| Formula | Case | Functional | Remark | Result |
|---|---|---|---|---|
| bilayer of α-In2Se3-type Ga2Te3 (fourfold side down) sliding from AbBcA BcCaB to AbBcA CaAbC stacking | sites lettered from the bottom, anions in capitals | optB86b-vdW | not checked against measurements; rough, as the gap is nearly or fully closed; a layer's own planes slip at some shifts, so it may keep its form only by symmetry; sensitive to the choice of valence shells | interlayer binding energy (in AbBcA BcCaB stacking) 22.11 meV/Å² |
| a 6-layer stack of BN in Ab Bc Ca Ab Bc Ca stacking | sites lettered from the bottom, anions in capitals | optB86b-vdW | not checked against measurements; this method probably binds layers somewhat too strongly | interlayer binding energy (per interface) 25.64 meV/Å² |
| 1L H-WTe2 on polar 1L Ga2S3 (α-In2Se3 type) | 1×1 on 1×1 cells, the polar layer strained to fit, the polar layer's dipole towards H-WTe2, which lies on its fourfold side | r2SCAN+rVV10 | not checked against measurements | interlayer binding energy 18.91 meV/Å²; interlayer spacing between the facing atomic planes 3.380 Å; electrostatic potential step (vacuum above minus below) 1.615 V; electron transfer from the polar layer to H-WTe2 -0.28 ×10¹² cm⁻² |
| a 6-layer stack of MoS2 in AbA BcB CaC AbA CaC BcB stacking | sites lettered from the bottom, anions in capitals | DFT (LDA) | not checked against measurements; the LDA lacks long-range dispersion | interlayer binding energy (per interface) 12.57 meV/Å² |
| GaS multilayer of 4 layers with stacking sequence AbbA, CaaC, AbbA, BccB | sites lettered from the bottom, anions in capitals | r2SCAN+rVV10 | not checked against measurements | interlayer binding energy (per interface) 15.55 meV/Å²; electrostatic potential step (vacuum above minus below) -10.3 mV; out-of-plane 2D polarization (positive upward) -0.091 pC/m |
| a stack of MoS2, WS2 and WS2 (bottom to top) in AbA CaC BcB stacking | sites lettered from the bottom, anions in capitals, strained to a common lattice | optB86b-vdW | not checked against measurements; this method probably binds layers somewhat too strongly | interlayer binding energy (per interface) 25.03 meV/Å² |
| 6L WSe2 with layer sequence AbA–BcB–CaC–BcB–CaC–BcB (bottom to top) | sites lettered from the bottom, anions in capitals | rev-vdW-DF2 | not checked against measurements; sensitive to the choice of valence shells | interlayer binding energy (per interface) 22.50 meV/Å² |
| HfS2-supported PtSSe layer (S-Pt-Se bottom to top) under the AbC AbC → AbC BcA sliding transition | sites lettered from the bottom, anions in capitals, strained to a common lattice | rev-vdW-DF2 | not checked against measurements; sensitive to the choice of valence shells | interlayer binding energy (in AbC AbC stacking) 20.31 meV/Å²; sliding barrier (out of AbC AbC stacking) 35.66 meV per unit cell; sliding barrier per area (out of AbC AbC stacking) 3.138 meV/Å²; sliding barrier (out of AbC BcA stacking) 6.41 meV per unit cell; peak interlayer shear stress (out of AbC AbC stacking) 650 MPa |
| stack of α-In2Se3-type Ga2Se3 (fourfold side up), α-In2Se3-type Ga2Se3 (fourfold side down) and α-In2Se3-type Ga2Se3 (fourfold side down) (bottom to top) in AcBbA BcCaB CaAbC stacking | sites lettered from the bottom, anions in capitals | rev-vdW-DF2 | not checked against measurements; rough, as the gap is nearly or fully closed; sensitive to the choice of valence shells | interlayer binding energy (per interface) 16.61 meV/Å² |
| bilayer of GaSe-type GaInS2 (S-Ga-In-S from the bottom) on HfSe2 sliding from AbC AccA to AbC BaaB stacking | sites lettered from the bottom, anions in capitals, strained to a common lattice | optB86b-vdW | not checked against measurements; sensitive to the choice of valence shells | interlayer binding energy (in AbC AccA stacking) 20.26 meV/Å²; sliding barrier (out of AbC AccA stacking) 19.90 meV per unit cell; sliding barrier per area (out of AbC AccA stacking) 1.655 meV/Å²; sliding barrier (out of AbC BaaB stacking) 9.57 meV per unit cell; peak interlayer shear stress (out of AbC AccA stacking) 347 MPa |
| bilayer of GaSe-type In2SSe (S-In-In-Se from the bottom) sliding from AbbA BaaB to AbbA CbbC stacking | sites lettered from the bottom, anions in capitals | optB86b-vdW | not checked against measurements; sensitive to the choice of valence shells | interlayer binding energy (in AbbA CbbC stacking) 19.01 meV/Å²; sliding barrier (out of AbbA CbbC stacking) 21.83 meV per unit cell; sliding barrier per area (out of AbbA CbbC stacking) 1.620 meV/Å²; sliding barrier (out of AbbA BaaB stacking) 16.37 meV per unit cell; peak interlayer shear stress (out of AbbA CbbC stacking) 361 MPa |
| ZrSSe on ZrS2 with the Se plane at the interface (Se-Zr-S upward), sliding from AbC AcB to AbC BaC stacking | sites lettered from the bottom, anions in capitals, strained to a common lattice | r2SCAN+rVV10 | not checked against measurements | interlayer binding energy (in AbC AcB stacking) 16.29 meV/Å²; sliding barrier (out of AbC AcB stacking) 13.31 meV per unit cell; sliding barrier per area (out of AbC AcB stacking) 1.121 meV/Å²; sliding barrier (out of AbC BaC stacking) 11.26 meV per unit cell; peak interlayer shear stress (out of AbC AcB stacking) 255 MPa |
| heterobilayer with HfSe2 on top of polar CuInP2Se6 | √3×√3 on 1×1 cells, rotated by 30°, the polar layer strained to fit, the polar layer's dipole away from HfSe2, which lies on its side without the Cu | optB86b-vdW | not checked against measurements; sensitive to the choice of valence shells | interlayer binding energy 21.72 meV/Å²; interlayer spacing between the facing atomic planes 3.090 Å |
| AbbA BccB → AbbA CaaC sliding transition in GaSe-type Ga2SSe bilayers with S faces at the interface (Se-Ga-Ga-S below, S-Ga-Ga-Se above) | sites lettered from the bottom, anions in capitals | DFT (LDA) | not checked against measurements; the LDA lacks long-range dispersion | interlayer binding energy 8.70 meV/Å² |
| monolayer H-WTe2 on a polar monolayer of CuInP2S6 | √3×√3 on 1×1 cells, rotated by 30°, the polar layer strained to fit, the polar layer's dipole towards H-WTe2, which lies on its side with the Cu | optB86b-vdW | not checked against measurements; sensitive to the choice of valence shells | interlayer binding energy 23.96 meV/Å²; interlayer spacing between the facing atomic planes 3.300 Å |
| 5-layer MoSe2 slab with the stacking sequence AbA-BcB-AbA-CaC-AbA | sites lettered from the bottom, anions in capitals | rev-vdW-DF2 | not checked against measurements; sensitive to the choice of valence shells | interlayer binding energy (per interface) 22.60 meV/Å² |
| a bilayer of GaSe-type Ga2SSe (Se-Ga-Ga-S from the bottom) on GaSe sliding from AbbA BccB to AbbA CaaC stacking | sites lettered from the bottom, anions in capitals, strained to a common lattice | rev-vdW-DF2 | not checked against measurements; sensitive to the choice of valence shells | interlayer binding energy (in AbbA CaaC stacking) 15.78 meV/Å²; sliding barrier (out of AbbA CaaC stacking) 13.74 meV per unit cell; sliding barrier per area (out of AbbA CaaC stacking) 1.136 meV/Å²; sliding barrier (out of AbbA BccB stacking) 13.34 meV per unit cell; peak interlayer shear stress (out of AbbA CaaC stacking) 264 MPa |
| bilayer of WSiGeN4 (N-Ge-N-W-N-Si-N from the bottom) on MoSi2N4 sliding from AbBcBbA BaAcAaB to AbBcBbA CbBaBbC stacking | sites lettered from the bottom, anions in capitals, strained to a common lattice | optB86b-vdW | not checked against measurements; this method probably binds layers somewhat too strongly | interlayer binding energy (in AbBcBbA BaAcAaB stacking) 28.62 meV/Å²; sliding barrier (out of AbBcBbA BaAcAaB stacking) 36.21 meV per unit cell; sliding barrier per area (out of AbBcBbA BaAcAaB stacking) 4.873 meV/Å²; sliding barrier (out of AbBcBbA CbBaBbC stacking) 1.07 meV per unit cell |
| heterobilayer with SnS2 on top of polar CuGaP2Se6 | √3×√3 on 1×1 cells, rotated by 30°, the polar layer strained to fit, the polar layer's dipole towards SnS2, which lies on its side with the Cu | optB86b-vdW | not checked against measurements; sensitive to the choice of valence shells | interlayer binding energy 21.65 meV/Å²; interlayer spacing between the facing atomic planes 3.070 Å |
| an antiparallel bilayer of CdI2-type ZnCl2 on PtS2 sliding from AbC AcB to AbC BaC stacking | sites lettered from the bottom, anions in capitals, strained to a common lattice | DFT (LDA) | not checked against measurements; the LDA lacks long-range dispersion | interlayer binding energy (in AbC BaC stacking) 8.21 meV/Å² |
| 4-layer stack of H-MoTe2 in AbA BcB CbC BcB stacking | sites lettered from the bottom, anions in capitals | optB86b-vdW | not checked against measurements; sensitive to the choice of valence shells | interlayer binding energy (per interface) 25.73 meV/Å² |
| bilayer of GaSe-type Ga2SSe (Se-Ga-Ga-S from the bottom) on GaS sliding from AbbA BccB to AbbA CaaC stacking | sites lettered from the bottom, anions in capitals, strained to a common lattice | optB86b-vdW | not checked against measurements; sensitive to the choice of valence shells | interlayer binding energy (in AbbA CaaC stacking) 19.12 meV/Å²; sliding barrier (out of AbbA CaaC stacking) 14.54 meV per unit cell; sliding barrier per area (out of AbbA CaaC stacking) 1.270 meV/Å²; sliding barrier (out of AbbA BccB stacking) 11.49 meV per unit cell; peak interlayer shear stress (out of AbbA CaaC stacking) 295 MPa |